DFT results

| compound | system | functional | remark | thermochemical reaction threshold ΔE(0 K) [eV] |
|---|---|---|---|---|
| gas-phase ion-pair process e⁻ + GeH(NH2) → GeH⁺ + NH2⁻ + e⁻ | - | B2GP-PLYP-D3(BJ)//ωB97X-D3(BJ) | not checked against measurements | 10.84 |
| gas-phase dissociative ionization e⁻ + W(OMe)4 → W(OMe)3⁺ + OCH3 + 2 e⁻ | - | PBE0-D3(BJ)//ωB97X-D3(BJ) | not checked against measurements | 9.39 |
| gas-phase dissociative electron attachment e⁻ + Ti(iPr)(OMe)3 → Ti(iPr)(OMe)2⁻ + OCH3 | - | ωB97M-V//ωB97X-D3(BJ) | not checked against measurements; a ground state's spin is unsure | 4.07 |
| loss of F⁻ from ZrHF2 on gas-phase electron attachment to leave neutral ZrHF | - | PBE0-D3(BJ)//ωB97X-D3(BJ) | not checked against measurements | 3.54 |
| gas-phase dissociative ionization e⁻ + MoOCl(NEtMe) → MoO(NEtMe) + Cl⁺ + 2 e⁻ | - | ωB97M-V//ωB97X-D3(BJ) | not checked against measurements; a ground state's spin is unsure | 17.46 |
| the gas-phase dissociative ionization e⁻ + SiF(OH)2 → SiF(OH)⁺ + OH + 2 e⁻ | - | CCSD(T)//ωB97X-D3(BJ) | not checked against measurements | 13.29 |
| the gas-phase dissociative ionization e⁻ + Se(SiH3)2 → Se(SiH3) + SiH3⁺ + 2 e⁻ | - | PBE0-D3(BJ)//ωB97X-D3(BJ) | not checked against measurements | 11.44 |
| the gas-phase dissociative ionization e⁻ + C3H6 → allyl + H⁺ + 2 e⁻ | parent molecule: propene, allyl: allyl radical | PBE0-D3(BJ)//ωB97X-D3(BJ) | - | 17.17 |
| gas-phase dissociative electron attachment e⁻ + SnMe2(vinyl) → SnMe2⁻ + C2H3 | - | ωB97M-V//ωB97X-D3(BJ) | not checked against measurements | 1.30 |
| gas-phase dissociative ionization e⁻ + In(OMe) → In⁺ + OCH3 + 2 e⁻ | - | ωB97M-V//ωB97X-D3(BJ) | not checked against measurements | 9.11 |
| gas-phase ion-pair process e⁻ + ZnH(NH2) → ZnH⁺ + NH2⁻ + e⁻ | - | ωB97M-V//ωB97X-D3(BJ) | not checked against measurements | 10.78 |
| F atom loss on electron ionization of gaseous TeO2F2 leaving a rearranged TeO2F⁺ cation and 2 free electrons | - | CCSD(T)//ωB97X-D3(BJ) | not checked against measurements | 13.59 |